First-principles data

crystal  space group  system  theory  electron work function [eV]
C2NbTa(110) surface  P4/mmm  film 6.7 angstroms in thickness  DFT (PBEsol)  3.57
manganese arsenide(001) surface  Pnma  film 6.0 angstroms in thickness  AM05  4.76